Simulation summary

Compound & Space group & Functional & Result & observed \\
\hline
GeO2 & I4_1/amd & GLLB-SC & computed minimum direct band gap 5.051 eV & GeO2 (rutile, P42/mnm): band gap 4.68 eV \\
TiSn4S9Se & P3m1 & DFT (LDA) & ΔE_f -0.67 eV per atom & - \\